hydroxylated (101) surface of α-cristobalite SiO$_{2}$, 4.9 OH nm⁻², all single silanols, reaction O-H* + SiH4 → O-SiH3* + H2 (first ligand exchange), surface cell area 1.63 nm² by transition-state theory on HSE06-D3(BJ)//r2SCAN+rVV10 (remark: r2SCAN+rVV10 missed its lab check on barriers) => log10(k/s⁻¹) from the adsorbed state at 300 °C -2.5, log10(k/s⁻¹) from the adsorbed state at 400 °C -0.5
otherwise hydrogen-terminated Si(110) surface, reaction SiCl3* + H* → SiCl2* + HCl(g) (elimination from an adsorbed fragment; the group's Cl leaves with the other site's H, and its Si atom bonds to that site) at two bonded surface atoms (Si-SiCl3 and Si-H), 1.25 nm² surface cell by transition-state theory on HSE06-D3(BJ)//r2SCAN+rVV10 (remark: not checked against measurements) => common logarithm of the barrier-crossing rate coefficient in s⁻¹ at 400 °C -8.7, common logarithm of the barrier-crossing rate coefficient in s⁻¹ at 600 °C -3.5, common logarithm of the barrier-crossing rate coefficient in s⁻¹ at 800 °C -0.3, common logarithm of the barrier-crossing rate coefficient in s⁻¹ at 1000 °C 1.9
otherwise clean Si$_{0.5}$Ge$_{0.5}$(001)-(2×1) strained to the Si lattice constant (−2.0%), reaction GeH2* → GeH* + H* (decomposition of an adsorbed fragment; the group's H moves to a surface Ge atom that is bonded to its site) bridging neighbouring atoms of two dimers in one row (Si and Si), surface cell area 2.36 nm² by transition-state theory on HSE06-D3(BJ)//r2SCAN+rVV10 (remark: r2SCAN+rVV10 missed its lab check on barriers; a state with two lone dangling bonds may have a lower, spin-polarized form; one random arrangement of the alloy) => base-10 logarithm of the barrier-crossing rate constant in s⁻¹ at 400 °C 6.4, base-10 logarithm of the barrier-crossing rate constant in s⁻¹ at 600 °C 7.9, base-10 logarithm of the barrier-crossing rate constant in s⁻¹ at 800 °C 8.9, base-10 logarithm of the barrier-crossing rate constant in s⁻¹ at 1000 °C 9.6
β-Si$_{3}$N$_{4}$(0001), surface coverage 6.0 NH$_{2}$ nm⁻² and 6.0 NH nm⁻², reaction N-H* + Zr(NEtMe)4 → N-Zr(NEtMe)3* + HNEtMe (first ligand exchange), surface cell area 1.50 nm² by transition-state theory on rev-vdW-DF2//r2SCAN+rVV10 (remark: r2SCAN+rVV10 missed its lab check on barriers) => log10(k/s⁻¹) from the adsorbed state at 100 °C 3.5, log10(k/s⁻¹) from the adsorbed state at 200 °C 5.4, log10(k/s⁻¹) from the adsorbed state at 300 °C 6.7, log10(k/s⁻¹) from the adsorbed state at 400 °C 7.5